tetragonal Ga4In4Mg (No. 139); DFT-r2SCAN; average Bader charge of Mg: 1.44 e; average Bader charge of In: -0.16 e; average Bader charge of Ga: -0.20 e
tetragonal MnTa3 (No. 123); DFT-r2SCAN; average Bader charge of Ta: 0.23 e; average Bader charge of Mn: -0.68 e
monoclinic WCoLaNaO6 (No. 4); r2SCAN+U; average Bader charge of Na: 0.90 e; average Bader charge of La: 2.17 e; average Bader charge of Co: 1.45 e; average Bader charge of W: 3.15 e; average Bader charge of O: -1.28 e
Ti2PdZn3 (Fmmm); DFT-r2SCAN; average Bader charge of Ti: 1.20 e; average Bader charge of Pd: -1.18 e; average Bader charge of Zn: -0.40 e